First-principles data

According to DFT (LDA), CoAgAs₂ [P-3m1] (remark: doubtful: it includes the strain energy of another functional's geometry) has a formation energy from the elements of -0.03 eV per atom.
According to PET-OMat-S (machine-learned potential), Al₆As₅P [P31m] has a formation energy from the elements of -0.50 eV per atom.
At the PBE+rVV10L level, TiPdSi₂ [P2₁/m] (remark: doubtful: it includes the strain energy of another functional's geometry) shows a formation energy from the elements of -0.51 eV per atom.
According to DFT (r2SCAN), Hf₂Ti₂C₃N [R-3m] (remark: doubtful: it includes the strain energy of another functional's geometry) has a formation energy from the elements of -1.31 eV per atom.
According to PET-OMAD-S (machine-learned potential), In₈As₃PSb₄ [P3m1] has a formation energy from the elements of -0.10 eV per atom.
At the DFT (PBEsol) level, A-type Gd₂O₃ shows a formation energy from the elements of -3.52 eV per atom. In experiments on Gd2O3 (Ia-3), the formation enthalpy is -1819.6 kJ/mol (298.15 K).
According to PET-OMat-S (machine-learned potential), Nb2Cr2CN [P4mm] has a formation energy from the elements of -0.49 eV per atom.
At the DFT (LDA) level, LaTi2BiO6 [Pmm2] (remark: doubtful: it includes the strain energy of another functional's geometry) shows a formation energy from the elements of -2.93 eV per atom.